Calculated properties

[PBE] B2 WMo: bulk modulus B = 284 GPa